First-principles data

Formula & System & Theory & Shortest Zn-Cu distance (adsorbate Zn, surface Cu) [Å] & Zn–C bond distance in the adsorbate [Å] & Longest C–C bond in the adsorbed species [Å] & Longest Zn-O bond length in the adsorbate [Å] & O–C bond distance in the adsorbate [Å] & Longest C-F bond length in the adsorbate [Å] \\
\hline
Zn(C2H5)(hfac) adsorbed on Cu(111) & hfac: hexafluoroacetylacetonate & rev-vdW-DF2 & 2.53 & 2.02 & 1.55 & 2.07 & 1.26 & 1.36 \\